Computed values

Calculations on the (011) surface of LaCu3SeS2 in Pnma with r2SCAN+rVV10 yield an ionization potential of 4.80 eV.

Calculations on the (102) surface of Ca5Si3 in I4/mcm with r2SCAN yield a work function of 2.97 eV.

With r2SCAN, we obtain for BaPbBi4NiTiSi12O36 in No. 149 a formation energy of -2.58 eV per atom.

Calculations on Au2Al3Pb in No. 166 with r2SCAN yield a volume of 21.0 Å³ per atom.

With r2SCAN, we obtain for the (010) surface of Na2Mo4O13 in P-1 (on: cation) an adsorption energy of CO on a metal or metalloid ion of -0.23 eV, an adsorption energy of H2O on a metal or metalloid ion of -0.79 eV and an adsorption energy of CO on a metal or metalloid ion less that of H2O of 0.55 eV.

Calculations on Ru3Pt2 in R3m with r2SCAN yield a net magnetic moment of 0.00 μB per atom.

Calculations on the (-121) surface of Cu3Be4Al5O16 in No. 2 with r2SCAN+U yield an ionization potential of 6.88 eV.

With r2SCAN, we obtain for In4Sn3O12 in P-1 a net magnetic moment of 0.00 μB per atom.

Calculations on PbHfO3 in No. 62 with PBEsol yield a density of 10.48 g/cm³ and an energy above competing phases of 17 meV/atom.

With r2SCAN+U+rVV10, we obtain for CuAl3Si2O9 in Cm a calculated band gap of 3.14 eV.

With HSE06, we obtain for Ga3BAs4 in I-42m a calculated band gap of 1.60 eV.

Calculations on the (101) surface of Mg8TcSn7Sb16 in No. 81 with r2SCAN+rVV10 yield a surface energy of 0.58 J/m².

Calculations on Fe18CoGa4Te4 in No. 123 with r2SCAN yield a net magnetic moment of 1.89 μB per atom.

Calculations on Fe3Co4Si in Im-3m with r2SCAN yield a mean energy of a set of vacancies of 1.74 eV.

Calculations on ZnGa2SeS3 in No. 62 with HSE06+D3 yield a net magnetic moment of 0.00 μB per atom.

Calculations on Ti3NbCd2AlPbC2 in No. 166 with r2SCAN+rVV10 yield a net magnetic moment of 0.03 μB per atom.